At the DFT (r2SCAN) level, the (120) surface of CsB2PO6 (space group Pna21) shows a surface energy of 0.50 J/m².